{"compound": "4H-SiC", "space_group": "P63mc", "system": "carbon-on-silicon antisite defect, in its lowest form at each charge", "method": "DFT-r2SCAN", "remark": "not checked against measurements", "algebraically smallest eigenvalue of Pij, the elastic dipole tensor, in the 0 charge state (positive if the crystal expands) [eV]": -13.9, "middle principal value of the elastic dipole tensor Pij at q = 0 (positive = expands the crystal) [eV]": -13.9, "largest principal value of the elastic dipole tensor in charge state 0 (positive for lattice expansion) [eV]": -13.6}